Calculated properties

transition-state theory on optB88-vdW//r²SCAN+rVV10 run on non-crystalline HfO2 with 6.7 surface OH groups per square nanometer, reaction O-H* + Hf(NMe2)4 → O-Hf(NMe2)3* + HNMe2 (Hf(NMe2)4 = tetrakis(dimethylamido)hafnium) at a full inhibitor layer of butanoic acid (bound by nPrCOOH + OH* → C4H7O2* + H2O; 5.0 per nm²), in-plane cell area 1.19 nm², pressure of the gas 10 Pa (remark: not checked against measurements; from a constrained structure, not a true saddle; one patch of a glass that a learned potential made; the final products' energy is unknown; with estimated vibrations) finished: log10 of the site-normalized net reaction rate in s⁻¹ at 150 °C, with competing channels neglected = -69.1, log10 of the site-normalized net reaction rate in s⁻¹ at 250 °C, with competing channels neglected = -56.9, log10 of the site-normalized net reaction rate in s⁻¹ at 350 °C, with competing channels neglected = -48.6